Calculated properties

compound	system	functional	remark	P_ionic from formal oxidation states [μC/cm²]
Al-substituted rutile TiO2 (8-f.u. supercell, 2 Al_Ti, 1 oxygen vacancy)	film orientation: (110), strain: 50% of that for lattice match to IrO2, configuration: lowest-energy found, space group: Cm, axes: ideal rutile (a ≤ b)	DFT-LDA	not checked against measurements; the film keeps a shear from its dopants' order; undoped rutile TiO2 comes out much too soft; includes local shifts around the defects	14.3